DFT results

| compound | system | theory | remark | contribution of tungsten 6s atomic orbitals to the molecular orbital holding the excess electron in the relaxed anion [%] | contribution of tungsten 5d atomic orbitals to the molecular orbital holding the excess electron in the relaxed anion [%] | root-mean-square radius of the excess electron's orbital at the optimized anion geometry [Å] |
|---|---|---|---|---|---|---|
| gaseous WCl2 | name: tungsten dichloride | ωB97M-V//ωB97X-D3(BJ) | a ground state's spin is unsure | 58 | 39 | 1.9 |
| gaseous WFCl | name: chlorofluorotungsten | ωB97M-V//ωB97X-D3(BJ) | a ground state's spin is unsure | 66 | 31 | 2.0 |